Computed values

compound	space group	system	theory	remark	result
zinc-blende GaAs	F-43m	K on Ga's site	HSE06	a charge may not be stable; unreliable, as a larger cell changes the relaxation energy greatly	reorganisation energy λ for hole capture by a centre of charge -2 0.36 eV
silicon	-	In at a substitutional site paired with a Ni interstitial defect (In_Si–Ni_i), total spin moment of 0 μB in the +1 charge state and 1 μB in the 0 charge state	DD-r²SCAN	such values missed their lab check	Franck–Condon shift d_FC in charge state +1, from the geometry of charge state 0 0.07 eV; Huang–Rhys S of the final charge state +1 after a vertical transition at the geometry of charge state 0 3.1; effective vibrational energy ħΩ of the charge +1 state along the +1/0 configuration coordinate 23 meV; Franck–Condon shift d_FC in charge state 0, from the geometry of charge state +1 0.08 eV; Huang–Rhys S of the final charge state 0 after a vertical transition at the geometry of charge state +1 3.3; effective vibrational energy ħΩ of the charge 0 state along the +1/0 configuration coordinate 24 meV
monoclinic HfO2	P21/c	N on O's site next to N on O's site, on the O site with 4 Hf neighbours at a mean 2.20 Å and the O site with 4 Hf neighbours at a mean 2.20 Å, net spin 0 μB at charge 0 and 1 μB at charge -1, in a metastable form at charge 0	HISS	one charge is never the lowest (negative U); a lower electronic state was found; such values missed their lab check	Franck–Condon shift d_FC in charge state 0, from the geometry of charge state -1 2.63 eV; Huang–Rhys S of the final charge state 0 after a vertical transition at the geometry of charge state -1 53; effective vibrational energy ħΩ of the charge 0 state along the 0/-1 configuration coordinate 47 meV; Franck–Condon shift d_FC in charge state -1, from the geometry of charge state 0 3.39 eV; Huang–Rhys S of the final charge state -1 after a vertical transition at the geometry of charge state 0 93; effective vibrational energy ħΩ of the charge -1 state along the 0/-1 configuration coordinate 35 meV
gallium nitride	-	Al dopant on a Ga site paired with a Ga-site vacancy (AlGa–VGa), total spin moment of 3 μB in the 0 charge state and 2 μB in the -1 charge state	HISS	the spin is unsure; such values missed their lab check	Franck–Condon shift d_FC in charge state 0, from the geometry of charge state -1 0.69 eV; Huang–Rhys S of the final charge state 0 after a vertical transition at the geometry of charge state -1 16; effective vibrational energy ħΩ of the charge 0 state along the 0/-1 configuration coordinate 37 meV; Franck–Condon shift d_FC in charge state -1, from the geometry of charge state 0 0.72 eV; Huang–Rhys S of the final charge state -1 after a vertical transition at the geometry of charge state 0 16; effective vibrational energy ħΩ of the charge -1 state along the 0/-1 configuration coordinate 39 meV
hexagonal lanthanum oxide	P-3m1	Co dopant on a La site (CoLa), M_tot = 3 μ_B at q = -1, M_tot = 2 μ_B at q = -2, metastable state at q = -1	r2SCAN	it has rearranged away from the named sites; such values missed their lab check	Franck–Condon shift d_FC in charge state -1, from the geometry of charge state -2 1.03 eV; Huang–Rhys S of the final charge state -1 after a vertical transition at the geometry of charge state -2 29; effective vibrational energy ħΩ of the charge -1 state along the -1/-2 configuration coordinate 30 meV; Franck–Condon shift d_FC in charge state -2, from the geometry of charge state -1 0.97 eV; Huang–Rhys S of the final charge state -2 after a vertical transition at the geometry of charge state -1 28; effective vibrational energy ħΩ of the charge -2 state along the -1/-2 configuration coordinate 28 meV
cubic diamond (carbon)	-	B at a substitutional site paired with a H interstitial defect (B_C–H_i), total spin moment of 0 μB in the 0 charge state and 1 μB in the -1 charge state	r2SCAN	the pair isn't bound at some charges; such values missed their lab check	Franck–Condon shift d_FC in charge state 0, from the geometry of charge state -1 1.44 eV
monoclinic gallium oxide	-	N dopant on an O site paired with a Ga-site vacancy (NO–VGa), with the Ga site 4-coordinated by O (⟨d⟩ = 1.84 Å) and the O site 3-coordinated by Ga (⟨d⟩ = 1.87 Å), net spin moment 2 μ_B at q = 0, 1 μ_B at q = -1	r2SCAN	one charge is never the lowest (negative U); such values missed their lab check	Franck–Condon shift d_FC in charge state 0, from the geometry of charge state -1 1.36 eV; Huang–Rhys S of the final charge state 0 after a vertical transition at the geometry of charge state -1 49; effective vibrational energy ħΩ of the charge 0 state along the 0/-1 configuration coordinate 23 meV; Franck–Condon shift d_FC in charge state -1, from the geometry of charge state 0 1.51 eV; Huang–Rhys S of the final charge state -1 after a vertical transition at the geometry of charge state 0 48; effective vibrational energy ħΩ of the charge -1 state along the 0/-1 configuration coordinate 27 meV
alpha-Al2O3	R-3c	Cu on Al's site, net spin 2 μB at charge 0 and 1 μB at charge -1	HISS	such values missed their lab check	Franck–Condon shift d_FC in charge state 0, from the geometry of charge state -1 1.22 eV; Huang–Rhys S of the final charge state 0 after a vertical transition at the geometry of charge state -1 18; effective vibrational energy ħΩ of the charge 0 state along the 0/-1 configuration coordinate 58 meV; Franck–Condon shift d_FC in charge state -1, from the geometry of charge state 0 1.26 eV; Huang–Rhys S of the final charge state -1 after a vertical transition at the geometry of charge state 0 19; effective vibrational energy ħΩ of the charge -1 state along the 0/-1 configuration coordinate 57 meV
tetragonal SrTiO3	I4/mcm	vacancy of Ti, net spin 1 μB at charge -1 and 0 μB at charge -2, in a metastable form at charge -2	r2SCAN	one charge is never the lowest (negative U); depends on the cell's size; may include a distortion of the host itself; from an extrapolated curve; such values missed their lab check	Franck–Condon shift d_FC in charge state -1, from the geometry of charge state -2 1.16 eV; Huang–Rhys S of the final charge state -1 after a vertical transition at the geometry of charge state -2 34
aluminum nitride	-	B dopant on an Al site paired with a N-site vacancy (BAl–VN), total spin moment of 1 μB in the 0 charge state and 0 μB in the -1 charge state	HSE06	a lower electronic state was found; such values missed their lab check	Franck–Condon shift d_FC in charge state 0, from the geometry of charge state -1 1.84 eV; Franck–Condon shift d_FC in charge state -1, from the geometry of charge state 0 1.28 eV
4H-silicon carbide	-	O dopant on a C site paired with a H interstitial defect (O_C–H_i), cubic-like C lattice site (k), N↑ − N↓ = 0 at charge +1 and 1 at charge 0 (moments in μB), local-minimum but not lowest-energy structure at charge +1	r2SCAN	such values missed their lab check	Franck–Condon shift d_FC in charge state +1, from the geometry of charge state 0 0.40 eV; Huang–Rhys S of the final charge state +1 after a vertical transition at the geometry of charge state 0 8.2; effective vibrational energy ħΩ of the charge +1 state along the +1/0 configuration coordinate 42 meV; effective vibrational energy ħΩ of the charge 0 state along the +1/0 configuration coordinate 42 meV; full width at half maximum of the emission band at 0 K for hole capture at charge 0 0.37 eV
zinc-blende AlAs	F-43m	vacancy of As, net spin 0 μB at charge +1 and 1 μB at charge 0	DD-r²SCAN	one charge is never the lowest (negative U); such values missed their lab check	Franck–Condon shift d_FC in charge state +1, from the geometry of charge state 0 0.60 eV; Huang–Rhys S of the final charge state +1 after a vertical transition at the geometry of charge state 0 39; effective vibrational energy ħΩ of the charge +1 state along the +1/0 configuration coordinate 15 meV; Franck–Condon shift d_FC in charge state 0, from the geometry of charge state +1 0.48 eV; Huang–Rhys S of the final charge state 0 after a vertical transition at the geometry of charge state +1 31; effective vibrational energy ħΩ of the charge 0 state along the +1/0 configuration coordinate 15 meV
zinc-blende boron nitride	-	Si dopant on a B site (SiB), total spin moment of 0 μB in the +1 charge state and 1 μB in the 0 charge state	DD-r²SCAN	one charge is never the lowest (negative U); from an extrapolated curve; such values missed their lab check	Franck–Condon shift d_FC in charge state 0, from the geometry of charge state +1 0.68 eV; Huang–Rhys S of the final charge state 0 after a vertical transition at the geometry of charge state +1 11
ZrSiO4	I41/amd	vacancy of Si, net spin 1 μB at charge -3 and 0 μB at charge -4	DD-r²SCAN	one charge is never the lowest (negative U); such values missed their lab check	Franck–Condon shift d_FC in charge state -3, from the geometry of charge state -4 1.71 eV; Huang–Rhys S of the final charge state -3 after a vertical transition at the geometry of charge state -4 44; effective vibrational energy ħΩ of the charge -3 state along the -3/-4 configuration coordinate 34 meV; Franck–Condon shift d_FC in charge state -4, from the geometry of charge state -3 1.78 eV; Huang–Rhys S of the final charge state -4 after a vertical transition at the geometry of charge state -3 44; effective vibrational energy ħΩ of the charge -4 state along the -3/-4 configuration coordinate 36 meV
β-silicon nitride	-	Ge dopant on a Si site paired with a H interstitial defect (Ge_Si–H_i), total spin moment of 1 μB in the 0 charge state and 0 μB in the -1 charge state	HSE06	it has rearranged away from the named sites; one charge is never the lowest (negative U); such values missed their lab check	Franck–Condon shift d_FC in charge state 0, from the geometry of charge state -1 1.03 eV; Huang–Rhys S of the final charge state 0 after a vertical transition at the geometry of charge state -1 26; effective vibrational energy ħΩ of the charge 0 state along the 0/-1 configuration coordinate 34 meV; Franck–Condon shift d_FC in charge state -1, from the geometry of charge state 0 1.17 eV; Huang–Rhys S of the final charge state -1 after a vertical transition at the geometry of charge state 0 30; effective vibrational energy ħΩ of the charge -1 state along the 0/-1 configuration coordinate 34 meV
bixbyite indium oxide	Ia-3	C dopant on an O site (CO), M_tot = 1 μ_B at q = +5, M_tot = 0 μ_B at q = +4, metastable state at q = +4	r2SCAN	it has rearranged away from the named sites; one charge is never the lowest (negative U); the same atoms are lower as another defect; an unsure charge correction; from an extrapolated curve; such values missed their lab check	Franck–Condon shift d_FC in charge state +4, from the geometry of charge state +5 0.45 eV; Huang–Rhys S of the final charge state +4 after a vertical transition at the geometry of charge state +5 22
ordered Hf0.5Zr0.5O2	Pc	Si dopant on a Hf site (SiHf), total spin moment of 1 μB in the +1 charge state and 0 μB in the 0 charge state	r2SCAN	it has rearranged away from the named sites; from an extrapolated curve; such values missed their lab check	Franck–Condon shift d_FC in charge state +1, from the geometry of charge state 0 1.10 eV; Huang–Rhys S of the final charge state +1 after a vertical transition at the geometry of charge state 0 33
germanium	-	C at a substitutional site paired with P at a substitutional site (CGe–PGe), total spin moment of 0 μB in the +1 charge state and 1 μB in the 0 charge state	r2SCAN	a lower electronic state was found; the pair isn't bound at some charges; such values missed their lab check	Franck–Condon shift d_FC in charge state +1, from the geometry of charge state 0 0.56 eV
zinc-blende GaP	F-43m	Ta on Ga's site, net spin 1 μB at charge +1 and 2 μB at charge 0	HISS	such values missed their lab check	Franck–Condon shift d_FC in charge state +1, from the geometry of charge state 0 0.12 eV; Huang–Rhys S of the final charge state +1 after a vertical transition at the geometry of charge state 0 4.4; effective vibrational energy ħΩ of the charge +1 state along the +1/0 configuration coordinate 25 meV; Franck–Condon shift d_FC in charge state 0, from the geometry of charge state +1 0.12 eV; Huang–Rhys S of the final charge state 0 after a vertical transition at the geometry of charge state +1 4.3; effective vibrational energy ħΩ of the charge 0 state along the +1/0 configuration coordinate 26 meV
sinoite (disilicon dinitride oxide)	-	B dopant on a Si site (BSi), total spin moment of 1 μB in the 0 charge state and 0 μB in the -1 charge state	DD-r²SCAN	such values missed their lab check	Franck–Condon shift d_FC in charge state 0, from the geometry of charge state -1 1.06 eV; Huang–Rhys S of the final charge state 0 after a vertical transition at the geometry of charge state -1 13; effective vibrational energy ħΩ of the charge 0 state along the 0/-1 configuration coordinate 71 meV; Franck–Condon shift d_FC in charge state -1, from the geometry of charge state 0 1.25 eV; Huang–Rhys S of the final charge state -1 after a vertical transition at the geometry of charge state 0 14; effective vibrational energy ħΩ of the charge -1 state along the 0/-1 configuration coordinate 81 meV
wurtzite ZnO	P63mc	Pt on Zn's site, net spin 1 μB at charge +1 and 0 μB at charge 0	HSE06	the spin is unsure; such values missed their lab check	Franck–Condon shift d_FC in charge state +1, from the geometry of charge state 0 1.05 eV; Huang–Rhys S of the final charge state +1 after a vertical transition at the geometry of charge state 0 31; effective vibrational energy ħΩ of the charge +1 state along the +1/0 configuration coordinate 31 meV; Franck–Condon shift d_FC in charge state 0, from the geometry of charge state +1 1.03 eV; Huang–Rhys S of the final charge state 0 after a vertical transition at the geometry of charge state +1 40; effective vibrational energy ħΩ of the charge 0 state along the +1/0 configuration coordinate 22 meV
rutile titanium dioxide	-	Tc dopant on a Ti site (TcTi), total spin moment of 2 μB in the +1 charge state and 3 μB in the 0 charge state	DD-r²SCAN	depends on the cell's size; such values missed their lab check	Franck–Condon shift d_FC in charge state +1, from the geometry of charge state 0 0.83 eV; Huang–Rhys S of the final charge state +1 after a vertical transition at the geometry of charge state 0 28; effective vibrational energy ħΩ of the charge +1 state along the +1/0 configuration coordinate 23 meV; Franck–Condon shift d_FC in charge state 0, from the geometry of charge state +1 0.95 eV; Huang–Rhys S of the final charge state 0 after a vertical transition at the geometry of charge state +1 32; effective vibrational energy ħΩ of the charge 0 state along the +1/0 configuration coordinate 24 meV
magnesium oxide	-	Ge dopant on a Mg site (GeMg), total spin moment of 0 μB in the +2 charge state and 1 μB in the +1 charge state	HISS	one charge is never the lowest (negative U); from an extrapolated curve; such values missed their lab check	Franck–Condon shift d_FC in charge state +1, from the geometry of charge state +2 2.20 eV; Huang–Rhys S of the final charge state +1 after a vertical transition at the geometry of charge state +2 33
zinc telluride	-	H interstitial defect (H_i), total spin moment of 1 μB in the 0 charge state and 0 μB in the -1 charge state	HSE06	one charge is never the lowest (negative U); from an extrapolated curve; such values missed their lab check	Franck–Condon shift d_FC in charge state 0, from the geometry of charge state -1 1.02 eV